TaNbInC in P-6m2, (11-20) surface, 6.3 Å film by HSE => electron work function 3.77 eV
GaAl2C in P6_3/mmc, No. 194, (10-10) facet, 7.9 Å film by GAM => electron work function 4.01 eV
V2MoAu in P4/nmm, No. 129, (100) facet, 9.2 Å film by r²SCAN => electron work function 4.00 eV
ScHfSn, (100)-oriented film, about 8 Å thick ({110} on the underlying tetragonal axes) by HSE => electron work function 3.83 eV
HgSnBi2 in R-3m, No. 166, (11-20) facet, 6.6 Å film by GGA-PBEsol => electron work function 3.97 eV
fcc platinum, (001) facet, 9.8 Å film by TM => electron work function 5.67 eV; vs lab value: Pt (Fm-3m): work function = 5.6 eV (before Cs adsorption)
RhCu3Ga3 in P6_3/m, No. 176, (0001) facet, 6.2 Å film by r²SCAN => electron work function 4.71 eV
Ti4NiGaN2 in P-6m2, (11-20) surface, 5.9 Å film by r²SCAN => electron work function 3.22 eV
HfZr4Zn5 in P4/mmm, No. 123, (110) facet, 7.0 Å film by GGA-PBEsol => electron work function 4.20 eV
Pt2AuAg3 in P-3m1, (0001) surface, 14.1 Å film by r²SCAN+D3(BJ) => electron work function 4.91 eV
Co3AuSn2 in P-3m1, No. 164, (10-10) facet, 7.5 Å film by GGA-PBEsol => electron work function 4.61 eV
Nb3WCN3 in P3m1, No. 156, (11-20) facet, 7.3 Å film by r²SCAN+D3(BJ)-ATM => electron work function 4.23 eV
Hf2Ta3VC6 in C2/m, No. 12, (100) facet, 4.7 Å film by r²SCAN => electron work function 3.61 eV
RhPt4Al5 in P4/m, No. 83, (101) facet, 11.3 Å film by r²SCAN+SOC => electron work function 4.64 eV
FeCoNi4 in Pmm2, No. 25, (110) facet, 6.0 Å film by HSE => electron work function 4.41 eV
AgCuZn2 in R-3m, No. 166, (11-20) facet, 6.9 Å film by SOGGA => electron work function 4.26 eV
Cu2Sb3 in R-3c, No. 167, (10-11) facet, 8.4 Å film by HSE => electron work function 4.55 eV
Hf2PtSi2 in P4/mbm, No. 127, (100) facet, 12.6 Å film by HSE => electron work function 3.57 eV
TiRh6Al5 in Cmmm, No. 65, (010) facet, 12.6 Å film by GGA-PBEsol => electron work function 4.98 eV
Zr2InAl in I-4m2, (100) surface, 8.3 Å film by r²SCAN+D3(BJ)-ATM => electron work function 3.80 eV
PtGaSi in P4/nmm, No. 129, (100) facet, 10.2 Å film by r²SCAN+rVV10 => electron work function 4.87 eV
MgYCu2 in Fm-3m, No. 225, (110) facet, 9.3 Å film by r²SCAN => electron work function 3.09 eV
L12 TiPd3 in Pm-3m, No. 221, (311) facet, 3.5 Å film by DFT-LDA => electron work function 4.54 eV
TaMn in Pm-3m, No. 221, (110) facet, 8.6 Å film by r²SCAN+rVV10 => electron work function 4.90 eV
YZr2Ga in Cmcm, No. 63, (001) facet, 8.3 Å film by r²SCAN => electron work function 3.35 eV
BaIr2 in P4_332, No. 212, (001) facet, 8.4 Å film by GGA-PBEsol => electron work function 3.47 eV
Sc4AgZn in P4/mmm, No. 123, (110) facet, 6.9 Å film by GGA-PBEsol => electron work function 3.26 eV
CaFAt, lutetium dopant on a calcium site (Lu_Ca) in a sheet, 1 in 8 by GGA-PBEsol => electron work function 2.46 eV
Nb2MnSi2 in P4/mbm, No. 127, (100) facet, 9.5 Å film by r²SCAN (remark: not the ground state) => electron work function 3.84 eV
MnAu3 in P6_3/mmc, No. 194, (0001) facet, 4.7 Å film by HSE (remark: not the ground state) => electron work function 4.69 eV
Y5Au4Al in P4/mmm, No. 123, (110) facet, 10.1 Å film by GAM => electron work function 3.30 eV
Ti2MnFe in P4/mmm, (110) surface, 4.1 Å film by r²SCAN (remark: doubtful) => electron work function 4.23 eV